Computed values

PBEsol predicts that CaH2 (P42/mnm) has a crystal density of 1.531 g cm⁻³, a mean nearest-neighbour distance of 2.218 angstrom, an a-axis lattice constant of 5.000 angstrom, a lattice parameter c of 3.652 angstrom and a shortest Ca–X distance (X any atom) of 2.218 angstrom. Measurements on CaH2 (distorted PbCl2 type, Pnma) find a density of 1.9 g/cm³.
rev-vdW-DF2 predicts that rhombohedral graphite (C) (R-3m) (started as C2/m) has a crystal density of 2.288 g cm⁻³, a mean nearest-neighbour distance of 1.425 angstrom, an a-axis lattice constant of 2.468 angstrom, a lattice parameter c of 9.914 angstrom and a shortest C–X distance (X any atom) of 1.425 angstrom. Experiment gives it a = 2.46, c = 10.03 Å (graphite 3R). Experiment gives C (hexagonal diamond (lonsdaleite, 2H), P63/mmc) a density of 3.52 g/cm³ (theoretical density from lattice constants).
PBE gives TeP2 (P63/mmc) a crystal density of 3.986 g cm⁻³, a mean nearest-neighbour distance of 2.342 angstrom, an a-axis lattice constant of 4.189 angstrom, a lattice parameter c of 10.39 angstrom and an average of the 6 shortest interatomic distances from the Te site of 2.879 angstrom.
r²SCAN+D3(BJ) predicts that Se (R-3) has a crystal density of 4.806 g cm⁻³, a mean nearest-neighbour distance of 2.367 angstrom, an a-axis lattice constant of 11.25 angstrom and a shortest Se–X distance (X any atom) of 2.367 angstrom. In the lab, it shows a density of 4.71 g/cm³ (rhombohedral Se6) and a = 11.362, c = 4.429 Å (rhombohedral Se6 (cyclohexaselenium), 293 K, X-ray diffraction).
PBEsol predicts that CsP4F13 (I-4) has a crystal density of 2.592 g cm⁻³, a mean nearest-neighbour distance of 1.738 angstrom and an average of the 3 shortest interatomic distances from the P site of 1.609 angstrom.
LDA gives InGaNAs (P3m1) a crystal density of 6.218 g cm⁻³, a mean nearest-neighbour distance of 2.111 angstrom, an a-axis lattice constant of 3.708 angstrom, a lattice parameter c of 6.132 angstrom and an average of the 4 shortest interatomic distances from the N site of 2.150 angstrom.
PBE predicts that rock-salt RbCl (Fm-3m) has a crystal density of 2.671 g cm⁻³, a mean nearest-neighbour distance of 3.350 angstrom, an a-axis lattice constant of 6.699 angstrom and an average of the 6 shortest interatomic distances from the Rb site of 3.350 angstrom. In experiments on it, the density is 2800 kg/m³ (cubic, 298 K) and a = 6.51 Å (fcc, 0 K, extrapolated from room temperature to static limit, zero-point motion removed).
PBEsol predicts that Mg2CrSO8 (Amm2) has a crystal density of 3.115 g cm⁻³, a mean nearest-neighbour distance of 1.638 angstrom, an a-axis lattice constant of 6.429 angstrom, a lattice parameter b of 5.333 angstrom, a lattice parameter c of 8.106 angstrom and an average of the 4 shortest interatomic distances from the S site of 1.489 angstrom.
PBE gives Ti2C (Fd-3m) (-1% biaxial strain in the (001) plane) a crystal density of 4.486 g cm⁻³, a mean nearest-neighbour distance of 2.098 angstrom, a minimum distance from Ti to its nearest neighbors of 2.098 angstrom, a longest center-to-vertex distance in the Ti coordination polyhedron of 2.113 angstrom and an out-of-plane strain ε⊥ for the (001) orientation of 1.081 %.
PBEsol gives PtCuAl (P3m1) a crystal density of 11.41 g cm⁻³, a mean nearest-neighbour distance of 2.546 angstrom, an a-axis lattice constant of 2.809 angstrom, a lattice parameter c of 6.082 angstrom and an average of the 12 shortest interatomic distances from the Pt site of 2.718 angstrom.
r²SCAN gives CdGa2SnO6 (P-6m2) a crystal density of 6.076 g cm⁻³, a mean nearest-neighbour distance of 2.015 angstrom, an a-axis lattice constant of 3.422 angstrom, a lattice parameter c of 12.58 angstrom and an average of the 6 shortest interatomic distances from the Ga site of 2.179 angstrom.
LDA gives 2H-InAs a crystal density of 5.736 g cm⁻³, a mean nearest-neighbour distance of 2.611 angstrom, an a-axis lattice constant of 4.257 angstrom, a lattice parameter c of 7.000 angstrom and an average of the 4 shortest interatomic distances from the As site of 2.613 angstrom. When it is measured, a = 4.274 Å (wurtzite). When InAs (F-43m) is measured, the density is 5.5 g/cm³ (solid at its melting point).
PBE gives ZrNiSi2 (Pmn21) a crystal density of 5.906 g cm⁻³, a mean nearest-neighbour distance of 2.467 angstrom, an a-axis lattice constant of 3.881 angstrom, a lattice parameter b of 5.714 angstrom, a lattice parameter c of 5.226 angstrom and an average of the 16 shortest interatomic distances from the Zr site of 3.046 angstrom.
PBE predicts that Nb4Pt3P8 (P-4m2) has a crystal density of 8.540 g cm⁻³, a mean nearest-neighbour distance of 2.531 angstrom, an a-axis lattice constant of 3.638 angstrom, a lattice parameter c of 17.70 angstrom and a mean distance between the Pt site and its first-shell neighbors of 2.521 angstrom.
r²SCAN predicts that AgPO3 (Fd-3m) has a crystal density of 6.416 g cm⁻³, a mean nearest-neighbour distance of 1.853 angstrom, an a-axis lattice constant of 9.180 angstrom and an average of the 6 shortest interatomic distances from the P site of 1.729 angstrom.
r²SCAN gives InAlO3 (P63/mmc) a crystal density of 5.801 g cm⁻³, a mean nearest-neighbour distance of 1.936 angstrom, an a-axis lattice constant of 3.251 angstrom, a lattice parameter c of 11.87 angstrom and an average of the 6 shortest interatomic distances from the In site of 2.170 angstrom.